Computed values

When the Li–Fe complex (Li_Ga–Fe_Ga) in gallium nitride (GaN) (charge +1, spin 3, about Cs symmetry, nucleus: Ga with 4 N at 1.93 to 1.95 Å, 4.54 Å from the atom with the most spin, mean of 2 alike) is calculated with PBEsol on HSE06 geometries (remark: may be spin-contaminated; not a gapped ground state in this method; the isotropic part lacks core polarization), the isotropic hf interaction constant a of ⁶⁹Ga is -12.1 MHz and the axial hyperfine coupling constant b of ⁶⁹Ga (with A∥ = a + 2b) is 0.45 MHz.
We ran PBEsol on HSE06 geometries on the vacancy–Ti complex (Va_Ga–Ti_Ga) in beta-gallium(III) oxide (charge +1, spin 1/2, on the Ga site with 4 O at a mean 1.84 Å and the Ga site with 4 O at a mean 1.84 Å, about C2 symmetry, nucleus: Ga with 4 O at 1.82 to 1.87 Å, 3.53 Å from the atom with the most spin, mean of 2 alike) (remark: the ground state is unsure; may be spin-contaminated; the isotropic part lacks core polarization) and found that its isotropic hf interaction constant a of ⁶⁹Ga is 44.3 MHz and its axial hyperfine coupling constant b of ⁶⁹Ga (with A∥ = a + 2b) is -1.44 MHz.